{"compound": "the reaction Ni(CO)4* → Ni(CO)3* + CO* on Ni-terminated δ-Ni2Si(100) (axes b < a < c) precovered with 2.9 N(CH3)2 per nm²", "system": "1.05 nm² cell", "method": "harmonic transition-state theory on rev-vdW-DF2", "remark": "this method missed its lab check on clean surfaces' barriers; the layer rearranges into a higher form than its reference, and a lower one may exist; an adsorbed state may be short-lived; it may split as it lands; the saddle is mainly another motion than the bond's breaking; may be too fast, as any rise to the separated fragments isn't counted", "log10 k_fwd (s⁻¹) at 200 °C": 12.6, "log10 k_fwd (s⁻¹) at 300 °C": 12.6, "log10 k_fwd (s⁻¹) at 400 °C": 12.6}
{"compound": "gaseous SiH2Et", "system": "name: ethyldihydridosilicon", "method": "binary-encounter-Bethe (BEB) theory on G0W0 levels//ωB97X-D3(BJ)", "remark": "not checked against measurements", "electron-impact ionisation rate coefficient for Maxwellian electrons at kT = 2 eV [m³/s]": 4e-16, "electron-impact ionisation rate coefficient for Maxwellian electrons at kT = 3 eV [m³/s]": 2.8e-15, "electron-impact ionisation rate coefficient for Maxwellian electrons at kT = 5 eV [m³/s]": 1.6e-14, "electron-impact ionisation rate coefficient for Maxwellian electrons at kT = 10 eV [m³/s]": 8e-14}
{"compound": "bulk ZnTe (F-43m) in which 3.12% of the tellurium sites are occupied by iodine (impurity density 5.6×10²⁰ cm⁻³)", "system": "ordered doping with neutral centers, lattice parameters constrained to undoped r2SCAN+rVV10 values, excluding spin-orbit coupling", "method": "LAK on r2SCAN geometries", "remark": "the same calculation in HSE06 missed its lab check", "theoretical doping-induced band gap change between the host-like band edges [eV]": -0.014}
{"compound": "rock salt-type GaN:Zn,Ge (12.5% Zn, 12.5% Ge, relative to all cations)", "system": "unstressed, disorder represented by a single Ga₃₆Zn₆Ge₆N₄₈ quasirandom cell", "method": "r2SCAN+rVV10", "ECN of N": 5.8, "mean bond length at N sites [Å]": 2.101}
{"compound": "single Co adatom on Rh(1 ML, pseudomorphic)/Cu(111)", "method": "PBEsol", "remark": "not checked against measurements; the added element's arrangement is assumed", "activation energy for adatom hopping along the easiest direction [eV]": 0.173}
{"compound": "Si", "space_group": "Fd-3m, cubic", "system": "Co replacing Si at the 90° Lomer dislocation, Burgers vector 1/2⟨110⟩, line along ⟨110⟩, glide plane (001), core structure: 5/7 ring, one defect per 15.4 Å of line", "method": "r²SCAN", "remark": "the crystal between the cell's cores is strongly sheared", "nearest-neighbor distance of Co at the dislocation core, charge state 0 [Å]": 2.16, "Löwdin charge on Co at the dislocation core in charge state 0 [e]": 0.50, "Hirshfeld moment on the Co atom at the dislocation core (q = 0) [μB]": 0.89, "distance of the lowest-energy site from the dislocation core centre, charge state 0 [Å]": 5.6, "excess Voronoi volume, in the undecorated dislocation core, of the lowest-energy site for defect charge 0 [%]": -0.7}
{"compound": "cleavage of Cu(C₂H₅)* into Cu(C₂H₄)* and H* on the Al/Cu-terminated (101) surface of θ-phase CuAl₂", "method": "harmonic transition-state theory on RPBE//rev-vdW-DF2", "log10 k_fwd (s⁻¹) at 200 °C": 2.6, "log10 k_fwd (s⁻¹) at 300 °C": 4.5, "log10 k_fwd (s⁻¹) at 400 °C": 5.8, "log10 of the site-normalized backward rate constant in s⁻¹ at unit coverages, 300 °C": 6.3}
{"compound": "zircon-type HfSiO₄", "system": "La-on-Hf substitution neighboring a P-on-Si substitution, charge +1, spin 1/2, about C2v symmetry, nucleus: Hf with 8 O at 2.08 to 2.34 Å, 2.15 Å from the atom with the most spin, mean of 2 alike", "method": "r2SCAN on HSE06 geometries", "remark": "not a gapped ground state in this method; the isotropic part lacks core polarization", "Hf-177 isotropic HFCC [MHz]": -8.30, "axial part (A∥ − A_iso)/2 of the ¹⁷⁷Hf hyperfine tensor [MHz]": 1.65}
{"compound": "polar orthorhombic HfO₂", "space_group": "Pca2₁, orthorhombic", "system": "Si-on-Hf substitution neighboring a Ti-on-Hf substitution, charge -3, spin 3/2, about C1 symmetry, nucleus: Si with 3 O at 1.67 to 1.70 Å, part of the defect, 3.24 Å from the atom with the most spin", "method": "HSE06", "remark": "a state with opposed spins is lower; the ground state is unsure; the electron may be partly the host's own; the isotropic part lacks core polarization", "smallest-magnitude principal value of the ²⁹Si hyperfine tensor [MHz]": -520, "median-magnitude eigenvalue of A(²⁹Si) [MHz]": -521, "largest-magnitude principal component of A(²⁹Si) [MHz]": -581}
{"compound": "hydroxylated wurtzite ZnO(0001) (5.6 bridging OH/nm²)", "system": "O atom (in C2H3O2; bonded to C, and to Zn of the surface; one of 2 alike) of the adsorbed product of the step OH* + AcOH → OAc* + H2O, surface concentration Γ = 0.92 nm⁻²", "method": "r2SCAN ΔSCF on r2SCAN+rVV10 geometries", "remark": "the slab has an unscreened polarization field; the slab's own field lowers the top's lines by roughly 0.2 eV against the substrate's; the product may have lower forms", "O 1s core ionization energy (relative to the vacuum level of the surface with no adsorbate, calibrated using one experimental peak) [eV]": 535.08, "O 1s core-level shift with respect to the substrate line [eV]": 1.80, "initial-state O 1s chemical shift referenced to the substrate signal [eV]": 0.55}
{"compound": "Hf/AlN(10-10) (single adatom, bare surface)", "method": "transition-state theory on PBEsol with r2SCAN+rVV10's prefactor", "remark": "the same calculation in r2SCAN+rVV10 missed its lab check on barriers; the adatom is metastable, as it's lower once it enters or rearranges the surface", "hopping rate per path in the easiest direction at 25 °C [s⁻¹]": 2.7e-09, "hopping rate per path in the easiest direction at 100 °C [s⁻¹]": 5.4e-05, "hopping rate per path in the easiest direction at 250 °C [s⁻¹]": 4.3, "hopping rate per path in the easiest direction at 400 °C [s⁻¹]": 2300}
{"compound": "α-Al₂O₃", "system": "Pt-on-Al substitution, charge +2, spin 1/2, about C1 symmetry, nucleus: O with 3 Al at 1.92 to 2.11 Å and 1 Pt at 1.95 Å, 1.95 Å from the atom with the most spin", "method": "HSE06", "p-orbital spin population in the atom's PAW sphere [electrons]": 0.031}
{"compound": "hydroxylated bixbyite Y2O3(111), with 3.1 bridging OH per nm²", "system": "etch step *Y + *OH + HF(g) + H2O(g) → *Y-F + H2O(g) + H2O(g) (HF turning OH into H2O, with H2O as the proton's relay), 1.94 nm² cell", "method": "r2SCAN+rVV10", "remark": "not checked against measurements", "co-adsorption energy of both molecules before reaction (negative if bound) [eV]": -1.56, "overall reaction energy, separated reactants to separated products [eV]": -0.64, "energy of the adsorbed products relative to the separated reactants, before desorption [eV]": -2.50, "total desorption energy of both gaseous products [eV]": 1.86}
{"compound": "SnS-type monolayer of SnGeS₂ (Ge and S above, Sn and S below)", "system": "optimized from a polar starting geometry", "method": "r²SCAN", "remark": "not checked against measurements", "VB edge position relative to E_vac on the upper side [eV]": -5.459, "E_CBM w.r.t. the vacuum above the top surface [eV]": -3.732}
{"compound": "anatase TiO2", "space_group": "I41/amd", "system": "Ca migration by the interstitial mechanism, path: the lowest for long-range travel, charge +2", "method": "HSE06", "remark": "a rival form or path lies close; not checked against measurements", "activation volume for migration (positive when the barrier increases with pressure) [Å3]": 3.7, "dE_m/dε for in-plane biaxial strain, (001) plane (ε > 0 in tension) [meV/%]": -21, "min. dE_m/dε over orientations (uniaxial stress ∥ [100], tensile ε > 0) [meV/%]": -185, "highest change in migration barrier per unit tensile strain over all orientations, uniaxial stress along [100] [meV/%]": 168}
{"compound": "the gas-phase ligand exchange GaF3 + SiH2I2 → GaF2I + SiH2FI", "method": "PW6B95-D3(BJ)//ωB97X-D3(BJ)", "remark": "not checked against measurements", "activation enthalpy at 298 K relative to the separated reactants on the singlet surface [kJ/mol]": -47.4}
{"compound": "amorphous gallium zinc oxide with an atomic Ga:Zn ratio of 1:2", "system": "Ga atom (bonded to 4 O; 2.96 Å from the defect) at interstitial H (charge -1; as a hydroxyl; nearest metals Zn at 2.5 Å, Ga at 2.5 Å, Zn at 2.6 Å, Ga at 2.7 Å and Zn at 2.8 Å)", "method": "r²SCAN", "remark": "not checked against measurements; a learned potential made the glass; it may ionize in a larger cell; metals trap two of the electrons, and in HSE06 such forms are almost never as stable as charge +1; without the cell's charged background, about 0.2 eV higher per unit of positive charge; with the core hole its sign may differ", "Ga 1s binding energy shift without final-state effects, relative to the Ga average in the defect-free film [eV]": -0.04, "defect-induced initial-state shift in the Ga 1s binding energy of the same atom [eV]": -0.23}
{"compound": "amorphous In₂O₃ (a-In₂O₃)", "system": "O atom (bonded to 4 In at 2.11 to 2.21 Å), defect-free, melt-quenched sample 5", "method": "HSE06 on r2SCAN geometries", "remark": "such values missed their lab check; a learned potential made the glass", "¹⁷O quadrupole coupling C_Q (eQV_zz/h) [MHz]": -1.68}
{"compound": "the reaction NH3* + F* → NH2* + HF* on Al/Cu-terminated η2-CuAl(001) (axes b < c < a)", "method": "harmonic transition-state theory on r2SCAN+rVV10//rev-vdW-DF2", "remark": "the same calculation in rev-vdW-DF2 missed its lab check on barriers", "log10 of the site-normalized backward rate constant in s⁻¹ at unit coverages, 300 °C": 9.1}
{"compound": "surface reaction Ni(CH₃N(CH₂)CH₂CH₂N(CH₃)CH₃)Cl₂(ads) → NiCl₂(ads) + CH₃N(CH₂)CH₂CH₂N(CH₃)CH₃(ads) on NiAl(110) with mixed Al/Ni termination", "method": "rev-vdW-DF2", "remark": "this method missed its lab check", "intrinsic activation energy of the surface step, from the adsorbed reactant [eV]": 0.47}
{"compound": "Si0.5Ge0.5(100)-(2×1), with one F on each dimer atom", "system": "etch step (*Si)SiF3 + *Ge-F → *Si-*Ge + SiF4(g), where the two that stay were already bonded before the step (SiF4 leaving, with a neighbour's F; once the site has reacted with 2 F2), at the Si that starts bonded to F at 1.56, F at 1.58, F at 1.60 and Si at 2.33 Å, whose 2.33 Å bond breaks, 1.22 nm² cell", "method": "r2SCAN+rVV10", "remark": "not checked against measurements; may include the relief of strain in an etched pit; one random arrangement of the alloy", "ΔEr with products still adsorbed [eV]": 0.09}
{"compound": "Si₂Cl₆ adsorbed on a PtSi(011) slab (axes b < a < c), Si-terminated and precovered with 15.8 Si per nm²", "system": "supercell area of 1.58 nm²", "method": "RPBE//rev-vdW-DF2", "remark": "the same calculation in rev-vdW-DF2 missed its lab check on clean surfaces; the search may have missed a lower arrangement of the layer", "E_ads (negative if bound) [eV]": 0.47, "weakening of adsorption relative to the clean surface (positive if weaker) [eV]": 0.12}
{"compound": "CH₃ on Al₃Ti(110) with Al termination and an F precoverage of 15.0 per nm²", "system": "supercell area of 1.4 nm²", "method": "RPBE//rev-vdW-DF2", "remark": "the same calculation in rev-vdW-DF2 missed its lab check on clean surfaces; the surface itself rearranges; the layer rearranges into a lower form than its reference; may include a further rebuilding of the surface", "E_ads (negative if bound) [eV]": -2.33, "weakening of adsorption relative to the clean surface (positive if weaker) [eV]": -0.72}
{"compound": "amorphous gallium zinc oxide with an atomic Ga:Zn ratio of 1:1", "system": "Zn atom (neighbours O at 1.95, 1.95 and 2.04 Å; H at 1.59 Å; nearest metal Zn at 2.98 Å; 1.59 Å from the defect) at interstitial H (charge -1; as H on metal; nearest metals Zn at 1.6 Å, Ga at 2.1 Å, Ga at 2.4 Å, Zn at 3.0 Å and Zn at 3.1 Å)", "method": "HSE06 ΔSCF on r2SCAN geometries", "remark": "not checked against measurements; a learned potential made the glass; usually not the lowest form at this charge; without the cell's charged background, about 0.2 eV higher per unit of positive charge", "Zn 2p XPS binding energy shift vs. the mean over Zn atoms in the defect-free film [eV]": -0.47}